Simulation summary

ZnIrTe [F$\bar{4}$3m]
functional: r2SCAN+rVV10
calculated bandgap: 0.00 eV

LaGd$_{4}$Y$_{3}$O$_{8}$Te$_{2}$F$_{4}$ [P4mm]
functional: DFT (r2SCAN)
magnetic moment: 0.00 Bohr magnetons per atom